Simulation summary

We ran LAK on r²SCAN geometries on a Ga atom (bonded to 4 O; 3.82 Å from the defect) at an O vacancy (charge 0; the missing O was bonded to 1 In and 2 Ga; nearest metals Ga at 1.6 Å, In at 1.7 Å, Ga at 2.5 Å, Zn at 3.0 Å and Ga at 3.5 Å) in a-InGaZnO4 at a low density of 5.53 g/cm³ (remark: such values missed their lab check; a learned potential made the glass) and found that its ⁷¹Ga quadrupole coupling constant (C_Q) is -10.0 MHz. We ran r²SCAN+rVV10 on initially bare α-quartz SiO2(0001), closed by siloxane bridges, after replacing 3.5 O per nm² by 2 Cl each (1.44 nm² cell) (remark: a rebuilt layer, which a real surface needn't reach) and found that its valence-band maximum (VBM) of the upper half-slab on the absolute vacuum scale is -8.57 eV and its local LUMO energy in the slab's upper half (vacuum level as zero) is -2.18 eV.